{"compound": "rocksalt SrO/BaO (111) superlattice", "system": "alternating 1 and 1 cation planes, zero stress", "method": "DFT (LDA)", "remark": "not checked against measurements", "energy relative to 0.5 rock-salt SrO + 0.5 rock-salt BaO [meV per formula unit]": 41.7}
{"compound": "monoclinic HfO2", "space_group": "No. 14", "system": "calcium-on-hafnium substitution (Ca_Hf), charge -2, atom: Hf with 7 O at 2.00 to 2.26 Å, 3.3 Å from the defect", "method": "HSE06 ΔSCF on r2SCAN geometries", "remark": "such values missed their lab check, which had only other elements; the frozen core may make Hf's shifts 10 to 20% too large", "change in hafnium 4f binding energy from its perfect-crystal value [eV]": -0.62}